{"formula": "Ir (fcc) sigma-3 (112)[1-10] symmetric tilt grain boundary containing Mg", "case": "energetically preferred site, 0.72 nm² of boundary area per solute atom", "xc": "r²SCAN", "shortest Mg-Ir distance from the solute [Å]": 2.69, "Bader charge of the Mg solute [e]": 1.64, "Voronoi volume of the Mg solute [Å³]": 14.4}